Calculated properties

We ran transition-state theory on RPBE//r2SCAN+rVV10 on the reaction O-SiH3* + Me2NNH2 → O-SiH2(NHNMe2)* + H2 (co-reactant's ligand exchange; following O-H* + SiH3(NiPr2) → O-SiH3* + HNiPr2; the grafted Si is bonded to one O of the surface) on (101) surface of α-cristobalite SiO₂ with 4.9 Q³ silanols per nm² (calculated in a cell of 1.63 square nanometers) (remark: r2SCAN+rVV10 missed its lab check on barriers) and found that its log10 of the number of barrier crossings per second per free site from the gas at 1 Torr and 100 °C is -17.0, its log10 of the number of barrier crossings per second per free site from the gas at 1 Torr and 200 °C is -13.6, its log10 of the number of barrier crossings per second per free site from the gas at 1 Torr and 300 °C is -11.4, its log10 of the number of barrier crossings per second per free site from the gas at 1 Torr and 400 °C is -9.8 and its log_10 k(100 °C) for barrier crossing by the adsorbed reactant (k in s⁻¹) is -6.0.